[GGA-PBEsol] Ga3B3As4Bi2 (space group No. 156), using the Ga3B3As4Sb2 cell parameters: average DOS within approximately ±0.4 eV of the Fermi level = 0.187 states/eV per atom